Calculated properties

[DFT (r2SCAN)] hexagonal Sc₄InC₂Pb in P6̄m2, no. 187: crystallographic density D_x = 5.851 g/cm^3, mean nearest-neighbor separation = 2.523 angstrom, lattice parameter a = 3.379 angstrom, c-axis length = 15.09 angstrom, In-site bond length averaged over the 12 nearest neighbours = 3.296 angstrom